| Crystal | System | Method | Average S–Si bond length (2 bonds of the defect S, 64-site supercell, single k-point) [angstrom] |
|---|---|---|---|
| Si | S(Si)-Pt(Si) pair, charge state -2, C1 symmetry | PBEsol at r2SCAN's lattice | 2.130 |